Computed values

Crystal  Space group  Functional  Elastic constant (C11) [GPa]  Elastic constant (C12) [GPa]  Elastic constant (C13) [GPa]  Elastic constant (C33) [GPa]  Elastic constant (C44) [GPa]  Elastic constant (C66) [GPa]
ZrS  I41md  r2SCAN  273  94.7  87.2  246  93.1  136